Simulation summary

PET-OMat-S (machine-learned potential) predicts that rhombohedral ordered Ga0.5In0.5S [R3m, No. 160] has a C11 of 51.26 GPa, a C12 of 61.66 GPa, a C13 of 6.18 GPa, a C33 of 17.80 GPa and a C44 of 6.32 GPa. PET-MAD-S 1.6+D3(BJ) (machine-learned potential) gives trigonal Cl6CsGeTl [P312, No. 149] a C11 of 6.67 GPa, a C12 of 34.87 GPa, a C13 of 11.84 GPa, a C33 of 16.46 GPa and a C44 of 4.32 GPa. PET-OMat-S (machine-learned potential) predicts that cubic Mn2FeIn intermetallic [F-43m, No. 216] (remark: not the ground state) has a C11 of 89.08 GPa, a C12 of 89.87 GPa and a C44 of 69.74 GPa. PBEsol predicts that tetragonal WTa2Al intermetallic [P42/mmc, No. 131] (remark: doubtful: the cell is unstable against strain in DFT) has a C11 of 364.7 GPa, a C12 of 130.2 GPa, a C13 of 135.7 GPa, a C33 of 388.1 GPa and a C44 of 56.97 GPa.